Calculated properties

At the SevenNet-0 (machine-learned potential) level, CdMoF6 (R-3) (on the lattice of ZnMoF6) shows a frequency of the lowest Γ-point optical mode (negative values denote imaginary frequencies) of -192.0 cm⁻¹.
According to BLYP, VNi (Pm-3m) has a density of states within about 0.2 eV of the Fermi energy of 1.591 states/eV per atom, a ⟨v_F⟩ of 2.843 10⁵ m/s, a spin polarisation near the Fermi level of 16.14 % and a largest on-site spin moment of 1.205 μ_B.
At the r2SCAN level, SrTaNO2 (P4mm) shows an E_form of -2.66 eV per atom.
At the SevenNet-l3i5 (machine-learned potential) level, Tl2MoO2S2 (C2/c) (on the lattice of K2MoO2S2) (remark: without LO-TO splitting) shows a top zone-centre optical mode of 811 cm⁻¹.
According to Hartree-Fock+SOC, KRb3Sr4BiAs3 (I4mm) has a highest zone-center phonon frequency of the computed cell of 159.4 cm⁻¹ and a formation energy referenced to the I4mm phases of KRb3Sr4Bi4 and KRb3Sr4As4 of 9.697 meV per atom.
According to PBEsol, BaZrSb2O8 (P-3m1) (on the lattice of BaZrP2O8) has a frequency of the lowest Γ-point optical mode (negative values denote imaginary frequencies) of -204.3 cm⁻¹.
According to PET-OMat-S (machine-learned potential), ordered Mg0.5Hg0.5Te (Pmn21) (at 1 GPa) has a frequency of the lowest Γ-point optical mode (negative values denote imaginary frequencies) of 20.57 cm⁻¹.
At the Stillinger-Weber (force field) level, Cd3Hg2SeTe4 (R3m) shows an incompressibility of 45 GPa.
According to LDA, SnTi2Se6 (C2/m) has an atomic volume of 22.3 A^3/atom.
At the rSCAN level, LiRhSe2 (R-3m) shows an onset of the high-absorption region (α ≥ 10/μm) of 1.295 eV, a reflectivity at 589 nm of 43.14 %, a refractive index n (λ = 589 nm) of 3.742, an Im(ñ) at 589 nm of 1.959, a refractive index n (λ = 193 nm) of 2.135 and an Im(ñ) at 193 nm of 1.793.
At the r2SCAN level, BeCdSeTe (Cc) shows an average high-frequency dielectric constant of 6.851 and a directionally averaged long-wavelength refractive index of 2.617.
According to PBEsol, Ta6NiPt3 (Amm2) (+0.75% biaxial strain in the (100) plane) has a distance from platinum to the furthest atom in its first coordination sphere of 3.291 Å and a strain along the (100) plane normal of -0.637 %.